Within DFT-PBE, monoclinic Co<sub>2</sub>ZnO<sub>3</sub> [C2/m, monoclinic] (ferromagnetic) is found to have a max. atomic spin moment m<sub>s</sub> of 2.566 μB, an average DOS within approximately ±0.4 eV of the Fermi level of 0.637 states/eV per atom and a spin polarisation in the vicinity of the Fermi level of -87.67 %. orthorhombic AgMnZrO<sub>4</sub> [Imma, orthorhombic] was studied in DFT-r2SCAN, where its max. atomic spin moment m<sub>s</sub> equals 3.760 μB. Within DFT-PBE, tetragonal PbVO<sub>3</sub> (under biaxial strain of +0.75% in the (001) plane) is found to have a max. atomic spin moment m<sub>s</sub> of 0.926 μB. rhombohedral Ni<sub>3</sub>SO<sub>6</sub> [R3, rhombohedral] was studied in DFT (LDA) (remark: not the ground state), where its max. atomic spin moment m<sub>s</sub> equals 1.545 μB. As measured, unstrained MnF2 (rutile, P42/mnm) has an ordered moment of 5 μB (for Mn). Within DFT-PBEsol, tetragonal MnF<sub>2</sub> (manganous fluoride) [P4<sub>2</sub>/mnm, tetragonal] (fixed NiF<sub>2</sub> cell) is found to have a max. atomic spin moment m<sub>s</sub> of 4.423 μB. monoclinic K<sub>2</sub>CoI<sub>4</sub> [P2<sub>1</sub>/m, monoclinic] (+1.6% (001) biaxial strain, out-of-plane dimension fixed) was studied in DFT-PBEsol, where its max. atomic spin moment m<sub>s</sub> equals 2.231 μB, its total energy per atom referenced to zero strain equals 1.150 meV/atom and its mean in-plane stress σ<sub>∥</sub> (positive = tensile) equals 0.309 GPa. Within PBE+U, orthorhombic LiAlVO<sub>4</sub> [Imma, orthorhombic] is found to have a max. atomic spin moment m<sub>s</sub> of 0.980 μB. rhombohedral TiVO<sub>3</sub> [R3c, rhombohedral] (under biaxial strain of -1% in the (10-10) plane) was studied in DFT-r2SCAN, where its max. atomic spin moment m<sub>s</sub> equals 2.120 μB, its total energy per atom referenced to zero strain equals 2.270 meV/atom and its mean in-plane stress σ<sub>∥</sub> (positive = tensile) equals -3.252 GPa. cubic Ti<sub>2</sub>CoSi [F-43m, cubic] was studied in WC, where its max. atomic spin moment m<sub>s</sub> equals 1.346 μB. In the lab, NiCl2 (R-3m) shows an ordered moment of 2.11 μB (CdCl2 type, for Ni). CdCl2-type nickelous chloride was studied in DFT-r2SCAN, where its max. atomic spin moment m<sub>s</sub> equals 1.599 μB. TiTaO4 [I41md] was studied in DFT-r2SCAN, where its max. atomic spin moment m<sub>s</sub> equals 0.799 μB. monoclinic NbTi<sub>3</sub>O<sub>8</sub> [C2/m, monoclinic] (+1.5% (001) biaxial strain, out-of-plane dimension fixed) was studied in DFT-PBE, where its max. atomic spin moment m<sub>s</sub> equals 0.201 μB, its total energy per atom referenced to zero strain equals 6.757 meV/atom and its mean in-plane stress σ<sub>∥</sub> (positive = tensile) equals 6.875 GPa. Within PBE+D3(BJ), VSnS4 [P3m1] is found to have a max. atomic spin moment m<sub>s</sub> of 1.012 μB. CePb2TaO6 [R3] was studied in HSEsol, where its max. atomic spin moment m<sub>s</sub> equals 0.972 μB. monoclinic FeOCl (iron(III) oxychloride) [P2/c, monoclinic] (-1.5% strain along [100], no Poisson relaxation) was studied in rVV10, where its max. atomic spin moment m<sub>s</sub> equals 3.317 μB, its total energy per atom referenced to zero strain equals 1.429 meV/atom and its uniaxial tensile stress (negative in compression) equals -1.912 GPa. Within revPBE, trigonal CdCo<sub>2</sub>O<sub>3</sub> [P3m1, trigonal] (remark: not the ground state) is found to have a max. atomic spin moment m<sub>s</sub> of 2.485 μB.